Calculated properties

| compound | functional | remark | formation energy E_f [eV/atom] |
|---|---|---|---|
| a-As0.4S0.384Se0.216 | r2SCAN+D3 | a learned potential made the glass | -0.0524 |
| amorphous silicon-tellurium-selenium (20 at.% Si, 40 at.% Te and 40 at.% Se) | r2SCAN+D3 | a learned potential made the glass | -0.154 |